DFT results

We ran PET-OMat-S (machine-learned potential) on orthorhombic In4NP3 (Pmm2) and found that its cell volume per atom is 23 Å³ per atom.